Computed values

When Nb2Co3Al3 [P4mm] is calculated with revTPSS, the theoretical energy band gap is 0.00 eV. When La5Ag4Sn [P4/mmm] is calculated with HSE06 hybrid DFT, the average DOS within approximately ±0.2 eV of the Fermi level is 0.695 states/eV per atom. We ran SOGGA11 on Hf3Zr2WN6 [P3m1] and found that its average volume per atom is 11.4 A^3/atom. We ran r2SCAN meta-GGA on Cr2NiGe [P4/mmm] and found that its enthalpy of formation is 0.13 eV/atom. When Ca6SnSiO2 [P4/mmm] is calculated with r2SCAN meta-GGA, the unit-cell edge length a is 6.744 Å, the c is 4.763 Å, the ρ is 3.214 g/cm³, the mean nearest-neighbor separation is 2.578 Å, the minimum first-shell distance around Si is 3.344 Å and the longest Si bond length in the first coordination shell is 3.372 Å. We ran r2SCAN meta-GGA on Pb2SnCd2Se5 [I4mm] and found that its ρ is 7.149 g/cm³, its mean nearest-neighbor separation is 2.817 Å, its unit-cell edge length a is 4.251 Å, its c is 29.63 Å and its average nearest-neighbor distance at the 6-coordinate Cd site is 2.947 Å. We ran HSE06 hybrid DFT on Cu4HF3 [Pm-3m] and found that its theoretical energy band gap is 1.47 eV. When Kr [Fm-3m] is calculated with rSCAN, the me* is 0.52 m_e. As measured, Kr (solid, Fm-3m) has an electron mass of 0.5 m_e (from Wannier series of methyl iodide impurity, impurity absorption spectra). We ran MACE-MPA-0 (machine-learned potential) on MgTiP2O8 [C2/m] and found that its average volume per atom is 11.5 A^3/atom. When FeCo3Pd4Ni6 [Pm] is calculated with SevenNet-l3i5 (machine-learned potential) (remark: without LO-TO splitting), the highest optical phonon frequency at Γ is 317 cm^-1. We ran PET-OMat-S (machine-learned potential) on RuRhCo2Al4 [I4/mmm] and found that its G_Hill is 113.2 GPa, its Young's modulus (Voigt–Reuss–Hill average) is 281.4 GPa, its C11 is 336.9 GPa, its C12 is 88.59 GPa, its C13 is 116.1 GPa and its C33 is 327.5 GPa. When CrPt9Ag2 [P4/mmm] (no spin) is calculated with DFT-LDA, the average DOS within approximately ±0.4 eV of the Fermi level is 1.164 states/eV per atom. When ordered Si0.2Ge0.8 [R-3m] (at 3 GPa) is calculated with GGA-PBEsol (remark: doubtful: the gap is so narrow that the bands may be inverted), the me* is 0.28 m_e. When RbF5 [I4_1/amd] is calculated with r2SCAN meta-GGA, the me* is 0.49 m_e. We ran r2SCAN meta-GGA on Ta3W2Mo [Cmmm] (-0.5% biaxial strain in the (100) plane) and found that its unit-cell edge length a is 4.603 Å, its length of lattice vector b is 13.60 Å, its c is 6.413 Å, its ρ is 16.65 g/cm³, its mean nearest-neighbor separation is 2.773 Å and its minimum first-shell distance around W is 2.775 Å. We ran PET-OMat-S (machine-learned potential) on Co2Pt2PdNi [P4mm] and found that its enthalpy of formation is -0.05 eV/atom. When ordered Ta0.2Nb0.8 [C2/m] is calculated with GGA-PBEsol, the lowest ω_opt(Γ) (< 0 if imaginary) is 80.61 cm^-1. When Ca2Pd4As3Sb [P-4m2] is calculated with r²SCAN+SOC, the enthalpy of formation is -0.75 eV/atom. We ran GGA-PBEsol on ordered Mg0.375Hg0.625S [R3m] (at 3 GPa) and found that its me* is 0.06 m_e. We ran r²SCAN+rVV10 on Sn4Zn4Te3Se5 [Cmm2] (Cmm2 order with 42% unlike pairs) and found that its ρ is 5.545 g/cm³, its mean nearest-neighbor separation is 2.683 Å, its unit-cell edge length a is 8.597 Å, its length of lattice vector b is 8.702 Å and its c is 12.12 Å. When Ni5AgIn9 [P31m] (+2% biaxial strain in the (0001) plane) is calculated with HSE06 hybrid DFT, the theoretical energy band gap is 0.00 eV. We ran r2SCAN meta-GGA on Zr2B3 [Cmcm] (+1% uniaxial strain along [001]) and found that its unit-cell edge length a is 3.534 Å, its length of lattice vector b is 20.41 Å, its c is 3.230 Å, its ρ is 6.128 g/cm³, its mean nearest-neighbor separation is 2.126 Å and its minimum first-shell distance around B is 1.839 Å. We ran SevenNet-0 (machine-learned potential) on LiScBi2O6 [R3] and found that its lowest ω_opt(Γ) (< 0 if imaginary) is 100.4 cm^-1. We ran RPA@r²SCAN on In2AlNAs2 [P-3m1] and found that its enthalpy of formation is 0.05 eV/atom. When Sn2Cu5S7 [C2] (-1.2% biaxial strain in the (100) plane) is calculated with CHGNet 0.3.0 (machine-learned potential), the elastic strain energy is 0.676 meV/atom and the average in-plane stress (tensile positive) is -0.408 GPa. We ran SevenNet-0 (machine-learned potential) on V2Fe2Co3 [R3m] and found that its lowest ω_opt(Γ) (< 0 if imaginary) is 43.10 cm^-1. We ran SevenNet-0 (machine-learned potential) on TaNb5Mo6 [Immm] and found that its average volume per atom is 17.0 A^3/atom. When Cu2MnSiSe4 [I-42m] is calculated with AK13, the orientationally averaged effective hole mass (harmonic average) is 0.433 m_e and the largest local spin magnetic moment μ_spin is 4.408 Bohr magnetons. We ran GGA-PBEsol on Sc4SeO2 [R-3m] and found that its average DOS within approximately ±0.2 eV of the Fermi level is 0.493 states/eV per atom. We ran SevenNet-l3i5 (machine-learned potential) on IrCo5Al6 [Cmmm] and found that its G_Hill is 81.47 GPa, its Young's modulus (Voigt–Reuss–Hill average) is 215.4 GPa, its ν (Hill average) is 0.322, its aggregate compressional wave velocity VP is 6.448 km/s, its transverse elastic wave velocity in the polycrystal is 3.302 km/s and its Debye temperature (elastic) is 480.8 K. When tritin tetraoxide [P2_1/c] (+1.5% uniaxial strain along [001], other dimensions held) is calculated with rev-vdW-DF2 (remark: doubtful), the orientationally averaged effective hole mass (harmonic average) is 2.721 m_e. When Mo10B4AsP [I422] (+2% uniaxial strain along [100]) is calculated with SCAN+rVV10, the average DOS within approximately ±0.4 eV of the Fermi level is 0.637 states/eV per atom.